monoclinic HfWTa2Si4 (No. 6) was studied in GGA-PBEsol, where its average distance from the Ta site to its 7 nearest neighbors equals 2.638 Å.
Within DFT-LDA, monoclinic TaTiSiGe (No. 6) is found to have an average distance from the Ta site to its 7 nearest neighbors of 2.638 Å.
Within r2SCAN meta-GGA, ZrTa3Si4 (Pm) is found to have an average distance from the Ta site to its 7 nearest neighbors of 2.663 Å.